DFT results

ωB97M-V//r2SCAN+rVV10 predicts that trimethoxy(propyl)silane adsorbed on amorphous SiO₂ surface bearing 4.1 OH groups per nm² (supercell area of 1.45 nm²) (remark: not checked against measurements; one patch of a glass that a learned potential made; the slab has a lower form) has an E_ads of the molecule (negative = bound) of -1.47 eV.